We ran PBEsol on the (11-20) surface of LaZnSi (space group P-6m2) (23.0 Å film) and found that its density of states within about 0.2 eV of the Fermi level is 0.879 states/eV per atom.
We ran r2SCAN+rVV10 on a sheet of Nb2CSe2 (space group R-3m) (2 layers thick) and found that its density of states within about 0.2 eV of the Fermi level is 0.230 states/eV per atom.